1. monoclinic InBrCl<sub>4</sub> (C2/c): r²SCAN+rVV10 band centre from the valence band top (filled shells, Cl 3p) -2.17 eV
2. trigonal RbMgUCl<sub>6</sub> (P-31c): r²SCAN+U band centre from the valence band top (filled shells, Cl 3p) -4.10 eV
3. orthorhombic Ga(SH)S (Pna2<sub>1</sub>): DFT-r2SCAN band centre from the valence band top (filled shells, S 3p) -2.52 eV
4. tetragonal Rb<sub>2</sub>PaI<sub>2</sub>Cl<sub>4</sub> (I4/mmm): r²SCAN+rVV10 band centre from the valence band top (filled shells, I 5p) -2.93 eV, electrons per atom (filled shells, Cl 3p) 5.4, band centre from the valence band top (filled shells, Cl 3p) -4.16 eV
5. monoclinic CsLiCeTe<sub>3</sub> (P2<sub>1</sub>/m): r²SCAN+rVV10 band centre from the valence band top (filled shells, Te 5s) -9.70 eV, electrons per atom (filled shells, Te 5p) 4.7, band centre from the valence band top (filled shells, Te 5p) -1.18 eV
6. monoclinic CeSc<sub>2</sub>I<sub>6</sub> (C2/m): r²SCAN+rVV10 band centre from the valence band top (filled shells, I 5p) -4.18 eV
7. orthorhombic RbNp<sub>2</sub>Cl<sub>11</sub> (Ibam): r²SCAN+U band centre from the valence band top (filled shells, Cl 3p) -1.54 eV
8. Sn4Se3S (Pm): r²SCAN+rVV10 band centre from the valence band top (filled shells, S 3p) -3.21 eV
9. Rb3Bi2SbTe6 (C2/m): r²SCAN+rVV10 band centre from the valence band top (filled shells, Sb 5s) -8.07 eV, electrons per atom (filled shells, Sb 5p) 2.6, electrons per atom (filled shells, Te 5s) 1.8, band centre from the valence band top (filled shells, Te 5s) -10.14 eV, electrons per atom (filled shells, Te 5p) 4.7, band centre from the valence band top (filled shells, Te 5p) -1.53 eV
10. MnIn5Br8 (R3m): r²SCAN+U+rVV10 band centre from the valence band top (filled shells, Br 4p) -2.84 eV
11. orthorhombic RbLaZnSe<sub>3</sub> (Cmcm): r²SCAN+rVV10 band centre from the valence band top (filled shells, Zn 3d) -6.18 eV, electrons per atom (filled shells, Se 4p) 4.9, band centre from the valence band top (filled shells, Se 4p) -1.39 eV
12. cubic Fr<sub>2</sub>KInBr<sub>6</sub> (Fm-3m): r²SCAN+rVV10 band centre from the valence band top (filled shells, Br 4p) -0.98 eV
13. rhombohedral CsK<sub>2</sub>ScCl<sub>6</sub> (R3): r²SCAN+rVV10 band centre from the valence band top (filled shells, Cl 3p) -0.91 eV
14. monoclinic RbTlAsS<sub>3</sub> (C2/m): r²SCAN+rVV10 band centre from the valence band top (filled shells, As 4s) -12.34 eV, electrons per atom (filled shells, As 4p) 2.8, electrons per atom (filled shells, S 3p) 4.7, band centre from the valence band top (filled shells, S 3p) -1.82 eV
15. rhombohedral KLi<sub>2</sub>LaI<sub>6</sub> (R3): r²SCAN+rVV10 band centre from the valence band top (filled shells, I 5p) -1.09 eV
16. La6FeGe2S14 (P3): DFT-r2SCAN band centre from the valence band top (filled shells, Ge 4s) -10.85 eV, electrons per atom (filled shells, Ge 4p) 2.1, electrons per atom (filled shells, S 3p) 4.7, band centre from the valence band top (filled shells, S 3p) -3.01 eV